First-principles data

At the r²SCAN+rVV10 level, MgZnSe2 (P-4m2) (at 600 K) shows a lattice thermal conductivity of 6.6 W/(m K), an isotopically pure lattice thermal conductivity of 6.7 W/(m K), a lattice thermal conductivity in 100 nm grains of 4.1 W/(m K), a lattice thermal diffusivity of 3.9 mm²/s, an isochoric heat capacity of 1.68 MJ/(m³ K) and a heat capacity weighted anharmonic linewidth percent of frequency of 2.2.
According to r2SCAN meta-GGA, Mn2AlCr3S8 (R-3m, no. 166) (for T = 300 K) has a lattice thermal conductivity of 16 W/(m K), an isotopically pure lattice thermal conductivity of 17 W/(m K), a lattice thermal conductivity in 100 nm grains of 7.4 W/(m K), a lattice thermal diffusivity of 8.3 mm²/s, an isochoric heat capacity of 1.97 MJ/(m³ K) and a heat capacity weighted anharmonic linewidth percent of frequency of 0.66.
According to r2SCAN meta-GGA, La2N2S (C2/c, no. 15) (for T = 300 K) has a lattice thermal conductivity of 3.4 W/(m K), an isotopically pure lattice thermal conductivity of 3.4 W/(m K), a lattice thermal conductivity in 100 nm grains of 2.4 W/(m K), a lattice thermal diffusivity of 1.9 mm²/s, an isochoric heat capacity of 1.82 MJ/(m³ K) and a heat capacity weighted anharmonic linewidth percent of frequency of 2.3.
At the r²SCAN+rVV10 level, K2CuVS4 (Fddd, no. 70) (for T = 300 K) shows a lattice thermal conductivity (a) of 2.1 W/(m K), a lattice thermal conductivity (b) of 0.85 W/(m K) and a lattice thermal conductivity (c) of 0.65 W/(m K).
According to r2SCAN meta-GGA, Co3MnTe4 (P-43m, no. 215) (for T = 300 K) has a lattice thermal conductivity of 3.9 W/(m K), an isotopically pure lattice thermal conductivity of 4.0 W/(m K), a lattice thermal conductivity in 100 nm grains of 2.4 W/(m K), a lattice thermal diffusivity of 2.6 mm²/s, an isochoric heat capacity of 1.52 MJ/(m³ K) and a heat capacity weighted anharmonic linewidth percent of frequency of 1.1.
At the r2SCAN meta-GGA level, Ba2ScHO3 (I4mm) (at 300 K) shows a lattice thermal conductivity of 5.3 W/(m K), an isotopically pure lattice thermal conductivity of 5.3 W/(m K), a lattice thermal conductivity in 100 nm grains of 3.1 W/(m K), a lattice thermal diffusivity of 2.7 mm²/s, an isochoric heat capacity of 1.97 MJ/(m³ K) and a heat capacity weighted anharmonic linewidth percent of frequency of 3.2.
At the r2SCAN meta-GGA level, ScTaSi2O8 (I-4m2, no. 119) (for T = 600 K) shows a lattice thermal conductivity (a) of 7.2 W/(m K), a lattice thermal conductivity (b) of 7.2 W/(m K) and a lattice thermal conductivity (c) of 8.1 W/(m K).
At the r2SCAN meta-GGA level, NaLiNb2O4 (P-3m1, no. 164) (for T = 600 K) shows a lattice thermal conductivity (a) of 12 W/(m K), a lattice thermal conductivity (b) of 12 W/(m K) and a lattice thermal conductivity (c) of 2.4 W/(m K).